compound; symmetry; system; functional; two-signed thermoelectric power at T = 600 K [uV/K]
tetragonal PbTl4Te3; I4/mcm; temperature: 600, bands: hse06, doping: 21; Boltzmann transport in two models of scattering (r2SCAN's bands fitted to HSE06's, with spin-orbit coupling); 0.0
hexagonal WSc2B6; P6/mmm; -; Boltzmann transport in two models of scattering (r2SCAN's bands fitted to HSE06's, with spin-orbit coupling); 0.0
hexagonal YAs (yttrium arsenide); P-6m2; -; Boltzmann transport in two models of scattering (r2SCAN's bands fitted to HSE06's, with spin-orbit coupling); 5